Computed values

[r²SCAN] SrZnCl₄(001) surface (space group I4₁/a), 14.3 Å film: E_vac − E_CBM = 2.7 eV
[PBEsol+D3] Na₃Ba₃AsSb₂, (10-10)-oriented film, about 7 Å thick (on the ordered crystal's own axes), with Sr for the outermost Ba: E_vac − E_CBM = 2.5 eV
[HSE06] cubic K₂GeF₆(111) surface, 14.2 Å film: E_vac − E_CBM = 1.1 eV
[HSEsol] GeSiO₄(010) surface (space group Cmmm), 15.3 Å film: E_vac − E_CBM = 4.6 eV
[vdW-DF-C09] BiGaO3 (space group P21/c), (001) surface, 11.3 Å film: E_vac − E_CBM = 2.7 eV
[HISS] Zr₂TiS₆, neutral sulfur monovacancy (next to 2 Ti and 1 Zr) in a sheet, 27-atom cell (remark: doubtful): E_vac − E_CBM = 5.1 eV
[HSE06] monoclinic Lu₂O₃(100) surface (space group C2/m), 11.2 Å film: E_vac − E_CBM = 1.5 eV [experiment: Lu2O3 (Ia-3): electron affinity = 2 eV]
[r²SCAN] Bi₂O₂Se(001) surface (space group C2/c), 11.5 Å film: E_vac − E_CBM = 4.2 eV
[HSEsol] Mn₂GeI₆, isolated sheet: E_vac − E_CBM = 2.9 eV
[GGA-PBEsol] KRhTe₂(10-10) surface (space group P-3m1), 14.1 Å film: E_vac − E_CBM = 3.7 eV
[r²SCAN] TeSe₅(100) surface (space group C2), 5.3 Å film: E_vac − E_CBM = 5.4 eV
[r²SCAN] GaAl₄N₅(110) surface (space group I4/m), 18.3 Å film: E_vac − E_CBM = 2.4 eV